Calculated properties

trigonal cobalt(II) antimonate [P-31m] / MACE-MPA-0 (machine-learned potential) (remark: not the ground state) / frequency of the lowest Γ-point optical mode (negative values denote imaginary frequencies): 107.1 cm^-1
Sc₃CuAl₂, (101) surface slab, approximately 12 Å thick, {310} in cubic notation, with magnesium replacing the outermost aluminum / DFT-PBEsol / work function Φ: 3.14 eV